Simulation summary

Bi6MgO8(SO4)2 (C2, no. 5) by r2SCAN => mean atoms-in-molecules (AIM) basin volume for Bi 19.7 Å3, mean atoms-in-molecules (AIM) basin volume for Mg 4.9 Å3, mean atoms-in-molecules (AIM) basin volume for S 3.6 Å3, mean atoms-in-molecules (AIM) basin volume for O 14.6 Å3
Zr2PdZn (P4/mmm, no. 123) by r2SCAN => mean atoms-in-molecules (AIM) basin volume for Zr 15.8 Å3, mean atoms-in-molecules (AIM) basin volume for Pd 22.9 Å3, mean atoms-in-molecules (AIM) basin volume for Zn 19.4 Å3
K3TiCl7 (Cm, no. 8) by r2SCAN+rVV10 => mean atoms-in-molecules (AIM) basin volume for K 21.9 Å3, mean atoms-in-molecules (AIM) basin volume for Ti 8.2 Å3, mean atoms-in-molecules (AIM) basin volume for Cl 31.7 Å3
Sr2Au3 (Immm, no. 71) by r2SCAN => mean atoms-in-molecules (AIM) basin volume for Sr 19.3 Å3, mean atoms-in-molecules (AIM) basin volume for Au 30.7 Å3
MgNi2P (Pnma) by r2SCAN => mean atoms-in-molecules (AIM) basin volume for Mg 5.4 Å3, mean atoms-in-molecules (AIM) basin volume for Ni 14.2 Å3, mean atoms-in-molecules (AIM) basin volume for P 16.4 Å3
Ba2Mg12Sn7 (P-3) by r2SCAN => mean atoms-in-molecules (AIM) basin volume for Ba 29.7 Å3, mean atoms-in-molecules (AIM) basin volume for Mg 8.5 Å3, mean atoms-in-molecules (AIM) basin volume for Sn 56.4 Å3
CH5NTeZn (Pbca, no. 61) by r2SCAN+rVV10 => mean atoms-in-molecules (AIM) basin volume for N 13.2 Å3, mean atoms-in-molecules (AIM) basin volume for H 5.6 Å3, mean atoms-in-molecules (AIM) basin volume for Zn 15.7 Å3, mean atoms-in-molecules (AIM) basin volume for C 9.1 Å3, mean atoms-in-molecules (AIM) basin volume for Te 43.3 Å3
YAuGa4 (Cmcm, no. 63) by r2SCAN => mean atoms-in-molecules (AIM) basin volume for Y 16.4 Å3, mean atoms-in-molecules (AIM) basin volume for Au 23.8 Å3, mean atoms-in-molecules (AIM) basin volume for Ga 18.3 Å3
CuAsBrCl6 (P1, no. 1) by r2SCAN+U+rVV10 => mean atoms-in-molecules (AIM) basin volume for Cu 12.4 Å3, mean atoms-in-molecules (AIM) basin volume for As 17.3 Å3, mean atoms-in-molecules (AIM) basin volume for Br 31.9 Å3, mean atoms-in-molecules (AIM) basin volume for Cl 29.8 Å3
MnSbTe (P2_1/c, no. 14) by r2SCAN+rVV10 => mean atoms-in-molecules (AIM) basin volume for Mn 14.0 Å3, mean atoms-in-molecules (AIM) basin volume for Sb 31.3 Å3, mean atoms-in-molecules (AIM) basin volume for Te 34.3 Å3
BaCu3Pd4O12 (Im-3, no. 204) by r2SCAN+U => mean atoms-in-molecules (AIM) basin volume for Ba 18.4 Å3, mean atoms-in-molecules (AIM) basin volume for Cu 9.4 Å3, mean atoms-in-molecules (AIM) basin volume for Pd 10.9 Å3, mean atoms-in-molecules (AIM) basin volume for O 10.4 Å3
LiYb2Fe2N3 (C2/c, no. 15) by r2SCAN => mean atoms-in-molecules (AIM) basin volume for Li 3.1 Å3, mean atoms-in-molecules (AIM) basin volume for Yb 15.0 Å3, mean atoms-in-molecules (AIM) basin volume for Fe 14.3 Å3, mean atoms-in-molecules (AIM) basin volume for N 13.7 Å3
Li4Ir2GaSi (P-4m2, no. 115) by r2SCAN => mean atoms-in-molecules (AIM) basin volume for Li 3.0 Å3, mean atoms-in-molecules (AIM) basin volume for Ir 28.6 Å3, mean atoms-in-molecules (AIM) basin volume for Ga 16.9 Å3, mean atoms-in-molecules (AIM) basin volume for Si 14.5 Å3
sodium tetrathiotantalate (Fdd2, no. 43) by r2SCAN => mean atoms-in-molecules (AIM) basin volume for Na 9.9 Å3, mean atoms-in-molecules (AIM) basin volume for Ta 14.5 Å3, mean atoms-in-molecules (AIM) basin volume for S 36.7 Å3
NiZnSn (P4/nmm, no. 129) by r2SCAN => mean atoms-in-molecules (AIM) basin volume for Ni 13.1 Å3, mean atoms-in-molecules (AIM) basin volume for Zn 14.2 Å3, mean atoms-in-molecules (AIM) basin volume for Sn 21.8 Å3
Y7InSe5 (Cmcm, no. 63) by r2SCAN+rVV10 => mean atoms-in-molecules (AIM) basin volume for Y 18.2 Å3, mean atoms-in-molecules (AIM) basin volume for In 44.6 Å3, mean atoms-in-molecules (AIM) basin volume for Se 31.3 Å3
MnPdAsO6 (C2/c, no. 15) by r2SCAN+U => mean atoms-in-molecules (AIM) basin volume for Mn 8.3 Å3, mean atoms-in-molecules (AIM) basin volume for Pd 10.5 Å3, mean atoms-in-molecules (AIM) basin volume for As 5.8 Å3, mean atoms-in-molecules (AIM) basin volume for O 11.1 Å3
Tb2Au2In (P4/mbm, no. 127) by r2SCAN => mean atoms-in-molecules (AIM) basin volume for Tb 17.2 Å3, mean atoms-in-molecules (AIM) basin volume for Au 27.4 Å3, mean atoms-in-molecules (AIM) basin volume for In 27.9 Å3
TiNiRuGa (F-43m, no. 216) by r2SCAN => mean atoms-in-molecules (AIM) basin volume for Ti 9.2 Å3, mean atoms-in-molecules (AIM) basin volume for Ni 13.2 Å3, mean atoms-in-molecules (AIM) basin volume for Ru 18.3 Å3, mean atoms-in-molecules (AIM) basin volume for Ga 12.5 Å3
Rb2PaF6 (P42/mnm) by r2SCAN => mean atoms-in-molecules (AIM) basin volume for Rb 27.1 Å3, mean atoms-in-molecules (AIM) basin volume for Pa 18.6 Å3, mean atoms-in-molecules (AIM) basin volume for F 19.2 Å3
BaMn2(PO4)2 (C2, no. 5) by r2SCAN+U => mean atoms-in-molecules (AIM) basin volume for Ba 25.4 Å3, mean atoms-in-molecules (AIM) basin volume for Mn 12.2 Å3, mean atoms-in-molecules (AIM) basin volume for P 2.8 Å3, mean atoms-in-molecules (AIM) basin volume for O 17.1 Å3
C11H13CrNO5S (P-1, no. 2) by r2SCAN+rVV10 => mean atoms-in-molecules (AIM) basin volume for N 13.4 Å3, mean atoms-in-molecules (AIM) basin volume for H 6.0 Å3, mean atoms-in-molecules (AIM) basin volume for Cr 8.3 Å3, mean atoms-in-molecules (AIM) basin volume for C 9.9 Å3, mean atoms-in-molecules (AIM) basin volume for O 18.1 Å3, mean atoms-in-molecules (AIM) basin volume for S 20.4 Å3
C4H16Cl6N2Sn (Pnnm) by r2SCAN+rVV10 => mean atoms-in-molecules (AIM) basin volume for N 10.3 Å3, mean atoms-in-molecules (AIM) basin volume for H 5.5 Å3, mean atoms-in-molecules (AIM) basin volume for Sn 12.3 Å3, mean atoms-in-molecules (AIM) basin volume for C 9.8 Å3, mean atoms-in-molecules (AIM) basin volume for Cl 32.2 Å3
Y2CoIrGa (Imm2) by r2SCAN => mean atoms-in-molecules (AIM) basin volume for Y 15.6 Å3, mean atoms-in-molecules (AIM) basin volume for Co 18.5 Å3, mean atoms-in-molecules (AIM) basin volume for Ir 27.3 Å3, mean atoms-in-molecules (AIM) basin volume for Ga 19.9 Å3
Sr2Pt4GaSb3 (P-4m2, no. 115) by r2SCAN => mean atoms-in-molecules (AIM) basin volume for Sr 18.8 Å3, mean atoms-in-molecules (AIM) basin volume for Pt 25.6 Å3, mean atoms-in-molecules (AIM) basin volume for Ga 16.3 Å3, mean atoms-in-molecules (AIM) basin volume for Sb 22.5 Å3
RbPaPo3 (P63/mmc) by r2SCAN+rVV10 => mean atoms-in-molecules (AIM) basin volume for Rb 33.2 Å3, mean atoms-in-molecules (AIM) basin volume for Pa 23.4 Å3, mean atoms-in-molecules (AIM) basin volume for Po 53.2 Å3
Ag9GaAl2 (P4/mmm, no. 123) by r2SCAN => mean atoms-in-molecules (AIM) basin volume for Ag 17.9 Å3, mean atoms-in-molecules (AIM) basin volume for Ga 15.6 Å3, mean atoms-in-molecules (AIM) basin volume for Al 11.9 Å3
Ti4SnC2Te (P-6m2) by r2SCAN => mean atoms-in-molecules (AIM) basin volume for Ti 9.8 Å3, mean atoms-in-molecules (AIM) basin volume for Sn 27.3 Å3, mean atoms-in-molecules (AIM) basin volume for C 14.4 Å3, mean atoms-in-molecules (AIM) basin volume for Te 25.2 Å3
Ra2ZnBi2 (Ibam, no. 72) by r2SCAN+rVV10 => mean atoms-in-molecules (AIM) basin volume for Ra 36.5 Å3, mean atoms-in-molecules (AIM) basin volume for Zn 18.6 Å3, mean atoms-in-molecules (AIM) basin volume for Bi 53.8 Å3
CrRu2Ir5 (Fmm2, no. 42) by r2SCAN => mean atoms-in-molecules (AIM) basin volume for Cr 8.9 Å3, mean atoms-in-molecules (AIM) basin volume for Ru 12.9 Å3, mean atoms-in-molecules (AIM) basin volume for Ir 15.2 Å3
ZrNbRu2Si2 (Pm, no. 6) by r2SCAN => mean atoms-in-molecules (AIM) basin volume for Zr 12.8 Å3, mean atoms-in-molecules (AIM) basin volume for Nb 13.9 Å3, mean atoms-in-molecules (AIM) basin volume for Ru 17.8 Å3, mean atoms-in-molecules (AIM) basin volume for Si 14.7 Å3
FeRhPt (Cmcm, no. 63) by r2SCAN => mean atoms-in-molecules (AIM) basin volume for Fe 10.2 Å3, mean atoms-in-molecules (AIM) basin volume for Rh 15.4 Å3, mean atoms-in-molecules (AIM) basin volume for Pt 16.5 Å3